First-principles data

elementary step Ti(C2H4)F3* → TiF3* + C2H4* on Al-terminated γ-phase TiAl(110) | rev-vdW-DF2 | Ti-C bond length in the transition state (breaking bond) 3.82 Å | modulus of the imaginary harmonic frequency of the transition structure on a rigid slab 46 cm⁻¹ | Bader charge on the adsorbate in the transition state (net) -2.77 e | ZPVE correction to the forward barrier height -0.03 eV